With DFT-LDA, we obtain for ZrTi2SSe5 in P3m1 a density of electronic states g(E) within roughly 0.2 eV on either side of the Fermi level of 0.265 states/eV per atom.